{"formula": "Mg2Ta2Ir3", "sg": "R-3m", "case": "neutral Ta antisite on the Mg site (Ta(Mg)), 28-atom cell, from the pure elements", "xc": "SevenNet-0 (machine-learned potential)", "defect formation enthalpy ΔH_f [eV]": 1.38}